Calculated properties

HSE06 run on In3Al2PSb4(010) surface in Cm, 8.8 Å thick film finished: calculated direct band gap = 1.556 eV
PBEsol run on La5Sb3Br in P6_3/mcm, neutral antimony vacancy (VSb), 36-atom cell, μi = μi(pure element) finished: formation enthalpy = 4.09 eV
HSEsol run on Y4SnTe4 in C2/m, yttrium-site cadmium (CdY) (next to 1 Sn and 5 Te), 12.5% Cd substitution finished: DOS within ~0.4 eV of EF = 0.166 states/eV per atom
PBEsol run on VSe2H, neutral vanadium vacancy (Vac_V) in a sheet, 48-atom simulation cell finished: calculated largest energy gap near the Fermi level = 0.654 eV, calculated electronic gap between occupied and empty levels = 0.000 eV
r2SCAN run on KIrS2(11-20) surface in R-3m, 9.3 Å thick film finished: CBM depth below vacuum = 3.07 eV
HSE12 run on lanthanum yttrium oxide(10-11) surface in P6/mmm, 8.1 Å thick film finished: calculated E_gap = 4.12 eV
r2SCAN run on PdAu3Cu3Sn5 in Cm, neutral Cu vacancy (next to 1 Au, 1 Cu, 1 Pd and 5 Sn), 36-atom cell finished: mean radial displacement of the defect's first coordination shell (positive outward) = -0.036 Å, largest displacement magnitude among host-lattice atoms = 0.175 Å
HISS run on palladium silicide in P31m, silicon-site rhenium (ReSi) (site 2 of 2), 1 out of 9 finished: DOS within ~0.4 eV of EF = 0.207 states/eV per atom
HSE06 run on Cs2CuAuI6 in I4/mmm, (100) surface, 16.1 Å film finished: calculated E_gap = 1.60 eV
PET-MAD-S 1.6+D3(BJ) (machine-learned potential) run on HfSn3S5Se3 in Pm finished: bulk elastic modulus = 36 GPa
r²SCAN+SOC run on Th3P4-type La3Te4, tellurium-site chlorine (ClTe), 1 out of 16 finished: DOS within ~0.4 eV of EF = 0.734 states/eV per atom
SOGGA run on Ir2Ga in P2/m finished: DOS within ~0.4 eV of EF = 0.586 states/eV per atom
r2SCAN run on Ir3Co4 in Imm2 (remark: not the ground state; doubtful) finished: volume = 12.5 Å³/atom
HSE06 run on FeCoPt2(100) surface in I4/mmm, 7.5 Å thick film finished: work function = 4.74 eV
HSE06 run on Ag6Cu(10-11) surface in R-3, 14.2 Å thick film finished: work function = 4.02 eV
HSE06 run on Ag9In2Bi in P4/mmm, neutral indium interstitial (In_i), 24-atom simulation cell finished: DOS within ~0.4 eV of EF = 0.233 states/eV per atom
r²SCAN+SOC run on Rh3In in I4/mmm, indium-site thallium (TlIn), 1 out of 8 (remark: doubtful: it includes the strain energy of another functional's geometry) finished: substitutional energy = 1.23 eV
r2SCAN run on Zn6S5Se in R3 finished: volume = 20.1 Å³/atom
rigid-ion Morse (force field) run on Al2Ge2O7 in P2_1/c finished: bulk elastic modulus = 127 GPa
PBEsol run on Ti3Ir4In in P4/mmm, indium-site germanium (GeIn), 1 out of 4 finished: DOS within ~0.4 eV of EF = 0.622 states/eV per atom
r2SCAN run on La2Ir3PtSn4 in P-4m2, neutral lanthanum vacancy (VLa), 30-atom simulation cell finished: mean radial displacement of the defect's first coordination shell (positive outward) = -0.009 Å, largest displacement magnitude among host-lattice atoms = 0.119 Å
MACE-MPA-0 (machine-learned potential) run on copper cobalt tin selenide in I-42m, tin-site vanadium, 1 out of 4 finished: substitutional energy = -0.06 eV
PBEsol run on MgV4O10 in P-1, vanadium-site molybdenum (Mo_V) (4-fold site), 1 out of 8 finished: DOS within ~0.4 eV of EF = 0.322 states/eV per atom, degree of spin polarisation around EF = 76.44 %, total spin magnetic moment of the cell = 5 μ_B, max. atomic spin moment ms = 0.926 μ_B
r2SCAN run on diiron silicide(10-10) surface in P-62m, 22.2 Å thick film finished: work function = 4.67 eV
rVV10 run on HfTaSe in P4/nmm finished: DOS within ~0.2 eV of EF = 0.666 states/eV per atom, G_Hill = 46.14 GPa, Young's modulus (Voigt–Reuss–Hill average) = 113.8 GPa, C11 = 200.0 GPa, C12 = 88.96 GPa, C13 = 34.14 GPa
r2SCAN run on Ir8Cu(100) surface in I4/mmm, 12.1 Å thick film finished: work function = 4.87 eV
MACE-MPA-0 (machine-learned potential) run on LaPt3Al2 in Cmcm, (110) surface, 19.0 Å film finished: specific surface energy = 1.30 J/m²
HSE06 run on Ag5Al3(100) surface in C2/m, 9.2 Å thick film finished: DOS within ~0.2 eV of EF = 0.278 states/eV per atom
PBEsol run on Na2CdBr3Cl in Amm2 finished: G_Hill = 9.38 GPa, Young's modulus (Voigt–Reuss–Hill average) = 23.57 GPa, ω_max(Γ) of the simulation cell = 192.9 cm⁻¹, mixing energy relative to Na2CdBr4 and Na2CdCl4 in the Cmmm structure = 5.340 meV atom⁻¹, Poisson's ratio (Voigt–Reuss–Hill average) = 0.256, longitudinal sound velocity vl (polycrystalline) = 2.793 km/s
SevenNet-l3i5 (machine-learned potential) run on Ba2CaCu2ZnO6 in P4/mmm finished: minimum optical phonon frequency ω_min at the Γ point (imaginary modes negative) = 46.85 cm⁻¹
HSE06 run on VPd(100) surface in P4/nmm, 13.8 Å thick film (remark: doubtful: it includes the strain energy of another functional's geometry) finished: specific surface energy = 2.02 J/m²
optB86b-vdW run on MgLaIrSi2(100) surface in I-4m2, 6.2 Å thick film finished: work function = 3.86 eV